compound; system; functional; remark; ε_∞,⊥; ε_∞,∥
wurtzite GaN with Mg on 18.8% of the cation sites and compensating vacancies on 6.25% of the N sites; stress-free, one quasi-random Ga39Mg9N45 cell; PBEsol; the same calculation in r2SCAN+rVV10 missed its lab check; 6.51; 6.66
wurtzite AlN with 12.5% Mg and 12.5% Si on the cation sublattice; fully relaxed, single Al36Mg6Si6N48 SQS; LDA; the same calculation in r2SCAN+rVV10 missed its lab check; 4.50; 4.74
wurtzite AlN with 4.17% Be and 4.17% Sn on the cation sublattice; fully relaxed, single Al44Be2Sn2N48 SQS; PBEsol; the same calculation in r2SCAN+rVV10 missed its lab check; 4.69; 4.93
wurtzite GaN with 8.33% Mg and 8.33% Hf on the cation sublattice; fully relaxed, single Ga40Mg4Hf4N48 SQS; r2SCAN+rVV10; this method missed its lab check; 5.50; 5.69
w-GaN:Sb with Sb at 16.7% of cation sites; fully relaxed, single Ga40Sb8N48 SQS; r2SCAN+rVV10; "this method missed its lab check; the gap is narrow, which makes responses unsure"; 8.06; 8.98
wurtzite Al0.75Sc0.25N with Si on 12.5% of the cation sites and compensating vacancies on 4.17% of the cation sites; stress-free, one quasi-random Al28Sc12Si6N48 cell; HSE06; the same calculation in r2SCAN+rVV10 missed its lab check; 4.63; 4.79